Calculated properties

crystal	symmetry	method	bulk modulus [GPa]
Ca3NiAl3Si2	P-62m	PBEsol	74
La2Fe2Al2C	C2/m	HSE12s	74
Ba3CuN2O	P4/mmm	SevenNet-0 (machine-learned potential)	55
YPt2Zn3	Imm2	PBEsol	142
Ta4Co3	P6/mmm	PET-OMat-S (machine-learned potential)	204
InGaSe2	P-1	r2SCAN	18
IrCo4	I4/m	PBEsol	210
Zr4InB2S	P-6m2	PBEsol	122